DFT results

Formula	Symmetry	Case	Theory	ΔE vs. the undeformed cell [meV per atom]	Average in-plane normal stress (+ tensile, − compressive) [GPa]
monoclinic AgPd5	C2/m	ε_biax = -2% in the (001) plane	PET-OMat-S (machine-learned potential)	10.97	-5.681